| Compound | Case | Method | Remark | Valence band edge of the top half of the slab, referenced to the vacuum level [eV] | LUMO energy of the top half of the slab with respect to the vacuum level [eV] |
|---|---|---|---|---|---|
| initially bare 4H-SiC(112̄0) slab + 11.2 Cl nm⁻² | 1.07 nm² cell | r²SCAN+rVV10 | a rebuilt layer, which a real surface needn't reach; this method missed its lab check on level shifts | -5.47 | -4.46 |